DFT results

monoclinic zinc zirconium oxide (Zn<sub>2</sub>ZrO<sub>4</sub>) (space group Pc) / r2SCAN meta-GGA / V/N: 11.6 A^3/atom
tetragonal La<sub>4</sub>NiHfTiN<sub>7</sub> (space group P4<sub>2</sub>mc) / DFT (PBEsol) / ΔE<sub>f</sub>: -1.38 eV per atom